Computed values

| compound | case | theory | remark | result |
|---|---|---|---|---|
| a-InGaZnO (In:Ga:Zn = 1:4:1) | O atom (bonded to 3 Ga; 2.89 Å from the defect) at an O vacancy (charge +2; the missing O was bonded to 2 Ga and 1 Zn; nearest metals Ga at 2.2 Å, Zn at 2.5 Å, Ga at 2.9 Å, Ga at 3.0 Å and Ga at 3.2 Å) | LAK on r2SCAN geometries | such values missed their lab check; a learned potential made the glass; includes a lasting rearrangement of the glass | quadrupole coupling C_Q of ¹⁷O 5.50 MHz |
| a-InGaZnO (In:Ga:Zn = 4:1:1) | O atom (bonded to 2 In, 1 Ga and 1 Zn; 2.82 Å from the defect) at interstitial H (charge -1; as a hydroxyl; nearest metals In at 2.6 Å, In at 2.7 Å, In at 2.8 Å, Zn at 3.2 Å and In at 3.2 Å) | HSE06 on r2SCAN geometries | such values missed their lab check; a learned potential made the glass; it may ionize in a larger cell; metals trap two of the electrons, and in HSE06 such forms are almost never as stable as charge +1 | quadrupole coupling C_Q of ¹⁷O 2.78 MHz |
| Ga-Zn-O in the amorphous phase (Ga:Zn at. ratio 5:1) | O atom (of a hydroxyl; neighbours Ga at 1.89 Å (which has 4 O), Ga at 1.89 Å (3 O); H at 0.973 Å; 0.97 Å from the defect) at an O vacancy holding two H (charge +2; as one H on metal and a hydroxyl; the missing O was bonded to 3 Ga; nearest metals Ga at 1.8 Å, Ga at 2.0 Å, Ga at 2.2 Å, Ga at 3.1 Å and Zn at 3.6 Å) | LAK on r2SCAN geometries | such values missed their lab check; a learned potential made the glass | quadrupole coupling C_Q of ¹⁷O 7.86 MHz; field-gradient asymmetry η 0.64 |
| a-Ga2O3 | O atom (bonded to 3 Ga; 2.47 Å from the defect) at an O vacancy holding two H (charge +2; as one H on metal and a hydroxyl; the missing O was bonded to 3 Ga; nearest metals Ga at 1.9 Å, Ga at 2.3 Å, Ga at 2.5 Å, Ga at 2.7 Å and Ga at 2.9 Å) | LAK on r2SCAN geometries | such values missed their lab check; a learned potential made the glass | quadrupole coupling C_Q of ¹⁷O 4.55 MHz |
| amorphous InGaZnO4 of low density (5.24 g/cm³) | O atom (bonded to 3 In and 1 Zn; 2.56 Å from the defect) at an O vacancy with one H 2.6 Å away (charge -1; as H on metal; the missing O was bonded to 2 In and 2 Zn; the metals nearest to the vacant site are In at 1.6 Å, In at 2.0 Å, Zn at 2.2 Å, Zn at 2.3 Å and Ga at 3.4 Å) | HSE06 on r2SCAN geometries | such values missed their lab check; a learned potential made the glass; metals trap two of the electrons, and in HSE06 such forms are almost never as stable as charge +1 | quadrupole coupling C_Q of ¹⁷O 2.10 MHz |
| amorphous In-Ga-Zn oxide (In:Ga:Zn = 1:1:2) | O atom (bonded to 2 In, 1 Ga and 1 Zn; 3.88 Å from the defect) at an O vacancy with one H 2.2 Å away (charge -1; as H on metal; the missing O was bonded to 2 Ga and 1 Zn; the metals nearest to the vacant site are Ga at 1.6 Å, Zn at 1.7 Å, Ga at 2.7 Å, Zn at 3.1 Å and Zn at 3.2 Å) | HSE06 on r2SCAN geometries | such values missed their lab check; a learned potential made the glass; metals trap two of the electrons, and in HSE06 such forms are almost never as stable as charge +1; includes a lasting rearrangement of the glass | quadrupole coupling C_Q of ¹⁷O 3.16 MHz |
| a-InGaZnO (In:Ga:Zn = 1:2:1) | O atom (bonded to 2 Ga and 2 Zn; 2.74 Å from the defect) at an O vacancy holding one H (charge +1; as H on metal; the missing O was bonded to 2 Ga and 1 Zn; nearest metals Ga at 1.6 Å, Zn at 2.6 Å, Ga at 2.7 Å, Ga at 2.9 Å and Ga at 3.1 Å) | LAK on r2SCAN geometries | such values missed their lab check; a learned potential made the glass | quadrupole coupling C_Q of ¹⁷O 1.50 MHz |
| a-InGaZnO (In:Ga:Zn = 1:1:4) | O atom (bonded to 1 Ga and 3 Zn at 1.79 to 2.43 Å), quenched sample no. 5, free of defects | r2SCAN with semicore states | such values missed their lab check; a learned potential made the glass | quadrupole coupling C_Q of ¹⁷O 3.69 MHz |
| In-Ga-O in the amorphous phase (In:Ga at. ratio 1:5) | O atom (bonded to 1 In and 2 Ga; 3.69 Å from the defect) at interstitial H (charge -1; as a hydroxyl; nearest metals Ga at 2.5 Å, Ga at 2.5 Å, Ga at 2.6 Å, Ga at 2.6 Å and Ga at 2.9 Å) | LAK on r2SCAN geometries | such values missed their lab check; a learned potential made the glass; metals trap two of the electrons, and in HSE06 such forms are almost never as stable as charge +1; includes a lasting rearrangement of the glass | quadrupole coupling C_Q of ¹⁷O 5.23 MHz |
| a-InGaZnO (In:Ga:Zn = 10:1:1) | O atom (bonded to 3 In at 2.05 to 2.11 Å), quenched sample no. 5, free of defects | LAK on r2SCAN geometries | such values missed their lab check; a learned potential made the glass | quadrupole coupling C_Q of ¹⁷O 4.25 MHz |
| In-Ga-O in the amorphous phase (In:Ga at. ratio 1:2) | O atom (bonded to 1 In and 2 Ga; 3.06 Å from the defect) at interstitial H (charge -1; as H on metal; nearest metals Ga at 1.8 Å, In at 2.1 Å, In at 2.4 Å, In at 3.3 Å and Ga at 3.5 Å) | HSE06 on r2SCAN geometries | such values missed their lab check; a learned potential made the glass; usually not the lowest form at this charge; includes a lasting rearrangement of the glass | quadrupole coupling C_Q of ¹⁷O 5.53 MHz |
| a-InGaZnO (In:Ga:Zn = 3:1:1) | O atom (bonded to 2 In and 2 Zn; to 1 In and 2 Zn without the defect; 2.81 Å from the defect) at an O vacancy holding one H (charge +1; as H on metal; the missing O was bonded to 2 In and 2 Zn; nearest metals Zn at 1.5 Å, In at 2.2 Å, In at 2.3 Å, Zn at 2.3 Å and Zn at 3.4 Å) | HSE06 on r2SCAN geometries | such values missed their lab check; a learned potential made the glass | quadrupole coupling C_Q of ¹⁷O 3.83 MHz |
| In-Ga-O in the amorphous phase (In:Ga at. ratio 1:1) | O atom (bonded to 3 Ga; 3.41 Å from the defect) at interstitial H (charge -1; as a hydroxyl; nearest metals Ga at 2.3 Å, Ga at 2.6 Å, In at 2.6 Å, Ga at 2.7 Å and In at 2.7 Å) | r2SCAN | such values missed their lab check; a learned potential made the glass; metals trap two of the electrons, and in HSE06 such forms are almost never as stable as charge +1; includes a lasting rearrangement of the glass | quadrupole coupling C_Q of ¹⁷O 5.24 MHz; field-gradient asymmetry η 0.02 |
| In-Zn-O in the amorphous phase (In:Zn at. ratio 5:1) | O atom (bonded to 4 In at 2.15 to 2.29 Å), quenched sample no. 4, free of defects | r2SCAN with semicore states | such values missed their lab check; a learned potential made the glass | quadrupole coupling C_Q of ¹⁷O 0.93 MHz |
| a-InGaZnO (In:Ga:Zn = 2:3:1) | O atom (bonded to 1 In, 1 Ga and 1 Zn; 3.83 Å from the defect) at an O vacancy (charge 0; the missing O was bonded to 2 In and 1 Ga; nearest metals Ga at 1.5 Å, In at 1.7 Å, In at 2.5 Å, Ga at 2.8 Å and Zn at 3.1 Å) | LAK on r2SCAN geometries | such values missed their lab check; a learned potential made the glass | quadrupole coupling C_Q of ¹⁷O -5.05 MHz |
| Ga-Zn-O in the amorphous phase (Ga:Zn at. ratio 1:1) | O atom (bonded to 2 Ga and 1 Zn; 3.54 Å from the defect) at interstitial H (charge +1; as a hydroxyl; nearest metals Ga at 2.4 Å, Ga at 2.4 Å, Zn at 2.5 Å, Zn at 2.6 Å and Zn at 2.9 Å) | HSE06 on r2SCAN geometries | such values missed their lab check; a learned potential made the glass; the sign means little, as η is near 1 | quadrupole coupling C_Q of ¹⁷O -4.87 MHz |